crystal & symmetry & theory & density of states within about 0.2 eV of the Fermi level [states/eV per atom] \\
\hline
tetragonal Sr3Mg2 & P4/mmm & BLYP & 0.991 \\